Computed values

ferroelectric LiNbO₃ was studied in revPBE (remark: of the electrons alone, at long wavelengths), where its refractive index equals 2.26 and its birefringence equals 0.0872. As measured, it has a refractive index of 2.15 (at 1300 nm) and a size of the birefringence of 0.09 (single crystal, at 589 nm).

Within r2SCAN, zinc-blende InP (space group F-43m) is found to have an energy of formation of -0.38 eV per atom. When InP (F-43m) is measured, the formation enthalpy is -88.7 kJ/mol (298 K).

Within BEEF-vdW, GdFe3(BO3)4 (space group R32) is found to have an energy of formation of -2.12 eV per atom.

Within AFQMC, rock-salt BaO (space group Fm3̄m, no. 225) (on the r2SCAN structure) (remark: in a supercell of 8 atoms, carried to the infinite crystal by the RPA) is found to have a volume of 21.2 Å³ per atom.